Computed values

Within r²SCAN+rVV10, NF₂/α-cristobalite SiO₂(101), single-silanol density 4.9 nm⁻² (0.61 intact molecules per nm²) (remark: this method missed its lab check; at best metastable, as a reacted form is lower in r2SCAN+rVV10) is found to have a binding energy to the surface (negative if bound) of -0.20 eV. NH2 adsorbed on bare monoclinic HfO2(-111) (coverage 0.76 per nm², intact) was studied in RPBE-D3//r²SCAN+rVV10 (remark: not checked against measurements), where its binding energy to the surface (negative if bound) equals -1.18 eV. Within RPA@PBEsol//r²SCAN+rVV10, EtSH adsorbed on Si(100)-(2×1), with one OH and one H on each dimer, and every OH on the same side of the row (coverage 0.85 per nm², intact) (remark: not checked against measurements) is found to have a binding energy to the surface (negative if bound) of -0.40 eV. Within HSE06-D3//r²SCAN+rVV10, CHF₃ on NH₂/NH-covered amorphous Si₃N₄ (4.3 and 4.3 per nm², respectively) (0.86 intact molecules per nm²) (remark: not checked against measurements; one small patch, and a learned potential made the glass; the surface is metastable, as it has a lower form) is found to have a binding energy to the surface (negative if bound) of -0.52 eV. MoO₂I₂ adsorbed on B-precovered Mo(110) with 23.2 B atoms per nm² (1.12 nm² surface supercell) was studied in rev-vdW-DF2 (remark: this method missed its lab check on clean surfaces), where its ΔE_ads (negative for stable adsorption) equals -1.60 eV. atomic I adsorbed on Al/Ir-terminated IrAl(110) was studied in r²SCAN+rVV10//rev-vdW-DF2 (remark: the same calculation in rev-vdW-DF2 missed its lab check), where its ΔE_ads (negative for stable adsorption) equals -3.08 eV and its formation energy referenced to gas-phase HI and H₂ equals -1.99 eV. Within RPA@PBEsol//r²SCAN+rVV10, RuCp2 adsorbed on TiN(111), with a full layer of NH in the places of the next N (1.08 intact molecules per nm²) (remark: not checked against measurements; an idealized termination) is found to have a binding energy to the surface (negative if bound) of -0.54 eV. EtI adsorbed on bare θ-TaN(0001), ending in Ta (1.12 intact molecules per nm²) was studied in r²SCAN+rVV10 (remark: this method missed its lab check; the surface is metastable, as it has a lower form; at best metastable, as a reacted form is lower in r2SCAN+rVV10), where its binding energy to the surface (negative if bound) equals -2.01 eV. Within rev-vdW-DF2, 2,2,6,6-tetramethyl-3,5-heptanedione (enol) adsorbed on bare Co(0001) (coverage 0.68 per nm², intact) (remark: the same calculation in r2SCAN+rVV10 missed its lab check) is found to have a binding energy to the surface (negative if bound) of -1.23 eV. Ti(OiPr)4 adsorbed on bare α-Al2O3(0001) (0.73 intact molecules per nm²) was studied in r²SCAN+rVV10 (remark: not checked against measurements), where its binding energy to the surface (negative if bound) equals -5.33 eV. Within RPBE//rev-vdW-DF2, RuH2(PF3)4 adsorbed on Ru(0001) (remark: the same calculation in rev-vdW-DF2 missed its lab check; an adsorbed state has a lower form, perhaps behind a barrier; some starts fell apart, so it may be short-lived) is found to have a ΔE_ads (negative for stable adsorption) of 0.80 eV and a formation energy referenced to solid Ru and gas-phase HF, PH₃ and H₂ of -4.92 eV. Within rev-vdW-DF2//r²SCAN+rVV10, Ti(OMe)4 adsorbed on hydroxylated monoclinic ZrO2(-111), with 4.5 bridging OH per nm² (0.75 intact molecules per nm²) (remark: not checked against measurements; counts from the monomer, though the vapour can be largely dimers; a bond of the surface opens) is found to have a binding energy to the surface (negative if bound) of -3.01 eV.